{"compound": "tetragonal B2 Si1 W5", "space_group": "I4/mcm, tetragonal", "method": "DFT (r2SCAN)", "CIE L*": 84, "CIELAB a*": 0.00, "CIELAB yellow-blue coordinate b*": 14, "C* (CIELAB color)": 14}
{"compound": "rhombohedral In2 Pd3 Sc2", "space_group": "R-3m, rhombohedral", "method": "DFT (r2SCAN)", "occupation n_3d per Sc atom": 1.7, "centroid of the occupied Sc 3d PDOS (E_F = 0) [eV]": -2.61, "occupation n_4d per Pd atom": 9.3, "centroid of the occupied Pd 4d PDOS (E_F = 0) [eV]": -3.78, "occupation n_5s per In atom": 1.1, "centroid of the occupied In 5s PDOS (E_F = 0) [eV]": -6.26}
{"compound": "monoclinic Ag4 Au2 Bi3", "space_group": "C2/m, monoclinic", "method": "DFT (r2SCAN)", "Im ε_inter at ħω = 3 eV": 12, "Im ε_inter at ħω = 5 eV": 4.9}
{"compound": "monoclinic P1 S4 V1", "space_group": "C2/m, monoclinic", "method": "r2SCAN+rVV10", "density ρ [g/cm^3]": 2.83}
{"compound": "triclinic C18H30Br2N6O8", "space_group": "P-1, triclinic", "method": "r2SCAN+rVV10", "mean Bader atomic volume of carbon [Å3]": 8.8, "mean Bader atomic volume of hydrogen [Å3]": 4.1, "mean Bader atomic volume of oxygen [Å3]": 17.4, "mean Bader atomic volume of nitrogen [Å3]": 11.7, "mean Bader atomic volume of bromine [Å3]": 38.3}
{"compound": "orthorhombic Pt5 Si1 Zn2", "space_group": "Pbam, orthorhombic", "method": "DFT (r2SCAN)", "ρλ figure of merit along the worst transport axis [×10⁻¹⁶ Ω m²]": 36.3}
{"compound": "CoCuGa2", "space_group": "P4/mmm", "method": "DFT (r2SCAN)", "⟨ε_2^inter⟩ (800–2500 nm)": 28}
{"compound": "monoclinic Cu1 Mg5", "space_group": "C2/m, monoclinic", "method": "DFT (r2SCAN)", "unscreened free-carrier plasma energy ħω_p [eV]": 7.05, "lowest of the three principal unscreened plasma energies [eV]": 6.74, "lowest plasmon energy [eV]": 11.27, "Q_LSP (−ε′/ε″) at 633 nm": 2.2, "α_s (opaque sample) [%]": 14, "visible light transmittance of a 10 nm film [%]": 22}
{"compound": "rhombohedral Na3 Pu3 S8 V1", "space_group": "R-3m, rhombohedral", "method": "DFT (r2SCAN)", "total magnetic moment per atom [Bohr magnetons per atom]": 1.07}
{"compound": "tetragonal Ge2 La4 Te1", "space_group": "I-42d, tetragonal", "method": "DFT (r2SCAN)", "mean Bader atomic volume of lanthanum [Å3]": 25.5, "mean Bader atomic volume of germanium [Å3]": 35.9, "mean Bader atomic volume of tellurium [Å3]": 39.8}
{"compound": "rhombohedral Na4 Pa1 Pu3 S8", "space_group": "R-3m, rhombohedral", "method": "DFT (r2SCAN)", "magnetic polarization J [T]": 0.52, "spin polarization at the Fermi level [%]": 100}
{"compound": "orthorhombic Al1 Fe14 Mo1", "space_group": "Cmmm, orthorhombic", "method": "DFT (r2SCAN)", "nearest-neighbour spacing d(Fe–Fe) [angstrom]": 2.45, "NN Fe–Al separation [angstrom]": 2.50, "NN Mo–Fe separation [angstrom]": 2.50}
{"compound": "monoclinic ZnH4C4O4", "space_group": "C2/c, monoclinic", "method": "DFT (r2SCAN)", "VB1–VB2 splitting [eV]": 0.00}
{"compound": "cubic Ba1 Ca1 O6 Se1 Sr1", "space_group": "F-43m, cubic", "method": "DFT (r2SCAN)", "mean Bader atomic volume of barium [Å3]": 21.4, "mean Bader atomic volume of strontium [Å3]": 17.2, "mean Bader atomic volume of calcium [Å3]": 10.6, "mean Bader atomic volume of selenium [Å3]": 6.1, "mean Bader atomic volume of oxygen [Å3]": 13.0}
{"compound": "tetragonal Al4 Fe1 Ir3", "space_group": "I4/mmm, tetragonal", "method": "DFT (r2SCAN)", "CIE L*": 72, "CIELAB a*": -2, "CIELAB yellow-blue coordinate b*": 4, "C* (CIELAB color)": 5}
{"compound": "triclinic C4H18Cl6Hg3N2O2S2", "space_group": "P-1, triclinic", "method": "r2SCAN+rVV10", "m* of holes at 4° from the normal to (100) [m₀]": 2.3, "hole eff. mass (7° from [01−1]) [m₀]": 5.3, "hole eff. mass (9° from [011]) [m₀]": 12}